Calculated properties

Within r²SCAN+U, Ca2CrNbO6 (space group I4/m) is found to have an EFG tensor eigenvalue Vzz for Ca of -3.74 ×10²¹ V/m², an EFG asymmetry (Ca) of 0.00, an unsigned quadrupole coupling constant (QCC) of Ca of 3.69 MHz, a highest nuclear quadrupole resonance frequency of calcium of 0.791 MHz, an EFG tensor eigenvalue Vzz for Cr of -0.196 ×10²¹ V/m² and an EFG asymmetry (Cr) of 0.00.
Cl2FNNd2 (space group Ibam) was studied in DFT-r2SCAN, where its EFG tensor eigenvalue Vzz for N equals 0.84 ×10²¹ V/m², its EFG asymmetry (N) equals 0.63, its unsigned quadrupole coupling constant (QCC) of N equals 0.417 MHz, its highest nuclear quadrupole resonance frequency of nitrogen equals 0.379 MHz, its EFG tensor eigenvalue Vzz for Cl equals 0.87 ×10²¹ V/m² and its EFG asymmetry (Cl) equals 0.33.